Simulation summary

## amorphous In-Ga oxide (In:Ga = 1:5), O atom (bonded to 1 In and 2 Ga; 3.20 Å from the defect) at an O vacancy holding one H (charge +1; as H on metal; the missing O was bonded to 1 In and 2 Ga; nearest metals Ga at 1.6 Å, Ga at 2.0 Å, In at 2.5 Å, Ga at 3.3 Å and Ga at 3.6 Å)
DFT (r2SCAN) results
remark: not checked against measurements; a learned potential made the glass; without the cell's charged background, about 0.2 eV higher per unit of positive charge; with the core hole its sign may differ
initial-state contribution to the O 1s binding energy shift from the average over O atoms in the defect-free film: 0.10 eV
initial-state O 1s core-level binding energy shift relative to the same atom in the defect-free structure: 0.03 eV

## amorphous oxide of Ga and Zn in the atomic ratio 2:1, O atom (bonded to 2 Ga and 1 Zn; 2.88 Å from the defect) at an O vacancy holding one H (charge -1; as H on metal; the missing O was bonded to 3 Ga; nearest metals Ga at 1.5 Å, Ga at 2.0 Å, Zn at 2.7 Å, Ga at 2.8 Å and Zn at 3.4 Å)
DFT (r2SCAN) results
remark: not checked against measurements; a learned potential made the glass; metals trap two of the electrons; without the cell's charged background, about 0.2 eV higher per unit of positive charge; with the core hole its sign may differ
initial-state contribution to the O 1s binding energy shift from the average over O atoms in the defect-free film: -0.35 eV
initial-state O 1s core-level binding energy shift relative to the same atom in the defect-free structure: -0.07 eV

## amorphous 1:4:1 indium-gallium-zinc oxide, O atom (bonded to 1 In and 2 Ga; 3.11 Å from the defect) at interstitial H (charge +1; as a hydroxyl; nearest metals Ga at 2.3 Å, Ga at 2.4 Å, Ga at 2.7 Å, Ga at 3.0 Å and Ga at 3.0 Å)
DFT (r2SCAN) results
remark: not checked against measurements; a learned potential made the glass; without the cell's charged background, about 0.2 eV higher per unit of positive charge; with the core hole its sign may differ
initial-state contribution to the O 1s binding energy shift from the average over O atoms in the defect-free film: -0.22 eV
initial-state O 1s core-level binding energy shift relative to the same atom in the defect-free structure: 0.04 eV

## amorphous oxide of Ga and Zn in the atomic ratio 5:1, O atom (bonded to 3 Ga; 3.59 Å from the defect) at interstitial H (charge +1; as a hydroxyl; nearest metals Ga at 2.3 Å, Ga at 2.8 Å, Ga at 2.9 Å, Zn at 2.9 Å and Ga at 3.1 Å)
DFT (r2SCAN) results
remark: not checked against measurements; a learned potential made the glass; without the cell's charged background, about 0.2 eV higher per unit of positive charge; with the core hole its sign may differ
initial-state contribution to the O 1s binding energy shift from the average over O atoms in the defect-free film: -0.27 eV
initial-state O 1s core-level binding energy shift relative to the same atom in the defect-free structure: -0.14 eV

## amorphous 2:3:1 indium-gallium-zinc oxide, O atom (neighbours Ga at 1.82 Å (which has 4 O), Ga at 1.85 Å (5 O), In at 2.22 Å (6 O)), defect-free, quenched sample 3
DFT (r2SCAN) results
remark: not checked against measurements; a learned potential made the glass
initial-state contribution to the O 1s binding energy shift from the average over O atoms in the defect-free film: -0.40 eV

## amorphous In-Ga-Zn oxide (In:Ga:Zn = 2:1:2), O atom (bonded to 1 In and 2 Zn; 3.91 Å from the defect) at an O vacancy holding one H (charge -1; as H on metal; the missing O was bonded to 1 In, 1 Ga and 1 Zn; nearest metals Ga at 1.5 Å, Zn at 1.9 Å, In at 2.0 Å, Zn at 3.4 Å and Zn at 3.7 Å)
DFT (r2SCAN) results
remark: not checked against measurements; a learned potential made the glass; it may ionize in a larger cell; metals trap two of the electrons, and in HSE06 such forms are almost never as stable as charge +1; without the cell's charged background, about 0.2 eV higher per unit of positive charge; with the core hole its sign may differ
initial-state contribution to the O 1s binding energy shift from the average over O atoms in the defect-free film: -0.43 eV
initial-state O 1s core-level binding energy shift relative to the same atom in the defect-free structure: 0.01 eV

## amorphous oxide of In and Zn in the atomic ratio 2:1, O atom (bonded to 4 In; 3.98 Å from the defect) at interstitial H (charge +1; as a hydroxyl; nearest metals Zn at 2.4 Å, In at 2.6 Å, Zn at 2.8 Å, In at 2.9 Å and In at 2.9 Å)
DFT (r2SCAN) results
remark: not checked against measurements; a learned potential made the glass; without the cell's charged background, about 0.2 eV higher per unit of positive charge; with the core hole its sign may differ
initial-state contribution to the O 1s binding energy shift from the average over O atoms in the defect-free film: 0.38 eV
initial-state O 1s core-level binding energy shift relative to the same atom in the defect-free structure: 0.08 eV